* F-doped amorphous In-Zn-O (one F_O, In:Zn = 1:1), original local environment of the O site: 2 Zn at 1.95 and 2.08 Å, 2 In at 2.07 and 2.14 Å: DFT-r2SCAN (remark: a learned potential made the glass; not checked against measurements; one site in one model) reaction energy ΔE for V_O (charge 0) + ½F$_{2}$ → filled site (charge +1) with E$_{F}$ at the conduction band minimum (negative if favourable) -4.83 eV, reaction energy ΔE for V_O (charge +2) + ½F$_{2}$ → filled site (charge +1) with E$_{F}$ at the conduction band minimum (negative if favourable) -4.48 eV
* single N-for-O substitution in an amorphous InGaZnO$_{4}$ model obtained by cooling at 3 K ps⁻¹, O site, original bond lengths Ga–O 1.88 Å, Zn–O 2.02 and 2.10 Å, In–O 2.29 Å: DD-PBE0 (remark: a learned potential made the glass; not checked against measurements, and a related check on crystals missed; one site in one model) reaction energy ΔE for V_O (charge 0) + ½N$_{2}$ → filled site (charge -1) with E$_{F}$ at the conduction band minimum (negative if favourable) -0.58 eV, reaction energy ΔE for V_O (charge +2) + ½N$_{2}$ → filled site (charge -1) with E$_{F}$ at the conduction band minimum (negative if favourable) -0.96 eV
* N occupying the oxygen site in amorphous 10:1:1 In-Ga-Zn oxide, on the site of a host O formerly bound to In (2.09 Å), In (2.15 Å), In (2.26 Å) and In (2.42 Å): DD-PBE0 (remark: a learned potential made the glass; not checked against measurements, and a related check on crystals missed; one site in one model) reaction energy ΔE for V_O (charge 0) + ½N$_{2}$ → filled site (charge -1) with E$_{F}$ at the conduction band minimum (negative if favourable) 0.63 eV, reaction energy ΔE for V_O (charge +2) + ½N$_{2}$ → filled site (charge -1) with E$_{F}$ at the conduction band minimum (negative if favourable) 0.25 eV
* Cl on O's site in amorphous In-Ga-Zn oxide (In:Ga:Zn = 1:1:2), at an O site originally bonded to Ga at 1.90 Å, Zn at 2.08 Å, In at 2.09 Å, Zn at 2.25 Å: DFT-HSE06 (remark: a learned potential made the glass; not checked against measurements; one site in one model) reaction energy ΔE for V_O (charge 0) + ½Cl$_{2}$ → filled site (charge +1) with E$_{F}$ at the conduction band minimum (negative if favourable) -1.39 eV, reaction energy ΔE for V_O (charge +2) + ½Cl$_{2}$ → filled site (charge +1) with E$_{F}$ at the conduction band minimum (negative if favourable) -1.61 eV
* chlorine substituting for oxygen in amorphous Ga$_{2}$O$_{3}$, at the position of a host O atom formerly bound to Ga (1.81 Å), Ga (1.87 Å) and Ga (1.92 Å): HSE06 (relaxed in HSE06) (remark: a learned potential made the glass; not checked against measurements; one site in one model) reaction energy ΔE for V_O (charge 0) + ½Cl$_{2}$ → filled site (charge +1) with E$_{F}$ at the conduction band minimum (negative if favourable) 0.71 eV, reaction energy ΔE for V_O (charge +2) + ½Cl$_{2}$ → filled site (charge +1) with E$_{F}$ at the conduction band minimum (negative if favourable) -0.49 eV
* nitrogen substituting for oxygen in amorphous In$_{2}$O$_{3}$, per-site values, averaged: HSE06 (relaxed in HSE06) (remark: a learned potential made the glass; not checked against measurements, and a related check on crystals missed; the sites that gave a value needn't be typical) reaction energy ΔE for V_O (charge +2) + ½N$_{2}$ → filled site (charge -1) with E$_{F}$ at the conduction band minimum (negative if favourable) 2.10 eV
* N-doped amorphous In-Ga-O (one N_O, In:Ga = 3:1), O site, original bond lengths 2.01 Å (Ga) and 2.07, 2.08, 2.28 Å (In): HSE06 (relaxed in HSE06) (remark: a learned potential made the glass; not checked against measurements, and a related check on crystals missed; one site in one model) reaction energy ΔE for V_O (charge 0) + ½N$_{2}$ → filled site (charge -1) with E$_{F}$ at the conduction band minimum (negative if favourable) 0.95 eV, reaction energy ΔE for V_O (charge +2) + ½N$_{2}$ → filled site (charge -1) with E$_{F}$ at the conduction band minimum (negative if favourable) 1.46 eV
* F occupying the oxygen site in amorphous 1:3:6 In-Ga-Zn oxide, site: O, original bond lengths: O–Ga 1.87 and 1.95 Å, O–Zn 1.99 and 2.33 Å: HSE06 (relaxed in HSE06) (remark: a learned potential made the glass; not checked against measurements; one site in one model) reaction energy ΔE for V_O (charge 0) + ½F$_{2}$ → filled site (charge +1) with E$_{F}$ at the conduction band minimum (negative if favourable) -4.23 eV, reaction energy ΔE for V_O (charge +2) + ½F$_{2}$ → filled site (charge +1) with E$_{F}$ at the conduction band minimum (negative if favourable) -4.32 eV
* N-doped amorphous Ga-Zn-O (one N_O, Ga:Zn = 1:2), O site, d(Ga–O) = 1.86, 1.87 Å and d(Zn–O) = 2.00 Å in the defect-free cell: DFT-r2SCAN (remark: a learned potential made the glass; not checked against measurements, and a related check on crystals missed; one site in one model) reaction energy ΔE for V_O (charge 0) + ½N$_{2}$ → filled site (charge -1) with E$_{F}$ at the conduction band minimum (negative if favourable) -0.41 eV, reaction energy ΔE for V_O (charge +2) + ½N$_{2}$ → filled site (charge -1) with E$_{F}$ at the conduction band minimum (negative if favourable) -0.63 eV
* N on O's site in amorphous In-Ga-Zn oxide (In:Ga:Zn = 1:3:2), at an O site originally bonded to Ga at 1.84 Å, Ga at 1.85 Å, Zn at 1.99 Å: DFT-HSE06 (remark: a learned potential made the glass; not checked against measurements, and a related check on crystals missed; one site in one model) reaction energy ΔE for V_O (charge 0) + ½N$_{2}$ → filled site (charge -1) with E$_{F}$ at the conduction band minimum (negative if favourable) -0.11 eV, reaction energy ΔE for V_O (charge +2) + ½N$_{2}$ → filled site (charge -1) with E$_{F}$ at the conduction band minimum (negative if favourable) -1.08 eV
* F-doped amorphous In-Ga-O (one F_O, In:Ga = 1:1), site: O, original bond lengths: O–Ga 1.82 and 2.01 Å, O–In 2.16 and 2.20 Å: HSE06 (relaxed in HSE06) (remark: a learned potential made the glass; not checked against measurements; one site in one model) reaction energy ΔE for V_O (charge 0) + ½F$_{2}$ → filled site (charge +1) with E$_{F}$ at the conduction band minimum (negative if favourable) -4.09 eV, reaction energy ΔE for V_O (charge +2) + ½F$_{2}$ → filled site (charge +1) with E$_{F}$ at the conduction band minimum (negative if favourable) -3.60 eV
* N occupying the oxygen site in amorphous 1:4:1 In-Ga-Zn oxide, at the position of a host O atom formerly bound to Ga (1.83 Å), Ga (1.87 Å) and Ga (1.97 Å): DD-PBE0 (remark: a learned potential made the glass; not checked against measurements, and a related check on crystals missed; one site in one model) reaction energy ΔE for V_O (charge 0) + ½N$_{2}$ → filled site (charge -1) with E$_{F}$ at the conduction band minimum (negative if favourable) -1.25 eV, reaction energy ΔE for V_O (charge +2) + ½N$_{2}$ → filled site (charge -1) with E$_{F}$ at the conduction band minimum (negative if favourable) -2.85 eV